First-principles data

| compound | symmetry | system | theory | VBM depth below vacuum [eV] |
|---|---|---|---|---|
| (110)-oriented Li₄SeO₅ surface | C2/c | Li-terminated, with O beneath, from the bulk band edges | r²SCAN | 5.99 |
| (010)-oriented double perovskite calcium orthotellurate surface | - | O-terminated, with O and CaO beneath, from the bulk band edges | r²SCAN | 6.71 |
| beryllium diphosphide (BeP₂) | P4₁2₁2 | (111)-oriented surface, terminated by a half-occupied layer of Be, with BeP beneath, from the bulk band edges | r²SCAN | 5.72 |
| (100)-oriented Na(CH₄ON₂)Cl·H₂O surface | C2 | H-terminated, with H and N beneath, from the bulk band edges | HSE | 6.33 |
| (001)-oriented defect chalcopyrite cobalt thiogallate surface | - | terminated by a half-occupied layer of Ga, with 2 S beneath, from the bulk band edges | HSE | 6.91 |
| (111̄)-oriented Ga₂Cu₂Te₃S surface | C2 | Cu-terminated, with Te beneath, from the bulk band edges | HSE | 5.29 |
| (112̄)-oriented FeMnF₅ surface | C2/c | terminated by 2 F, with F beneath, from the bulk band edges | HSE | 7.75 |
| (110)-oriented CdAg₂SiSeS₃ surface | Cm | terminated by a half-occupied layer of Se, with Cd beneath, from the bulk band edges | HSE | 5.90 |
| alumotantite (aluminum tantalate) | - | (010)-oriented surface, terminated by 2 O, with Al beneath, from the bulk band edges | HSE | 7.93 |
| (110)-oriented ordered Sn₀.₅Ge₀.₅O₂ surface | Cmmm | O-terminated, with Sn beneath, from the bulk band edges | r²SCAN | 8.49 |
| CuTiF6 | P-1 | (010) surface, ending in F over 2 F, from the bulk band edges | r²SCAN | 8.13 |
| Mg2CdZn2Te5 | I-4m2 | (001) surface, ending in half a plane of Zn over Te and Cd, from the bulk band edges | r²SCAN+rVV10 | 5.48 |